Computed values

At the optB88-vdW//r2SCAN+rVV10 level, the reaction [C2H3O2]* + Hf(MeCp)2Me2 → Me* + [C2H3O2]Hf(MeCp)2Me (Hf(MeCp)2Me2 = dimethylbis(methylcyclopentadienyl)hafnium) at a full inhibitor layer of acetic acid (bound by AcOH + NH2* → C2H3O2* + NH3; 4.3 per nm²), less one molecule per cell, on amorphous Si3N4 with 4.3 NH2 and 4.3 NH per nm² (1.16 nm² cell) (remark: not checked against measurements; its edge-sharing tetrahedra may be unusually reactive; one patch of a glass that a learned potential made; the slab has a lower form) shows an E(adsorbed products) − E(separated reactants) of -1.86 eV and a ΔEr for non-interacting reactants going to non-interacting products of -0.81 eV.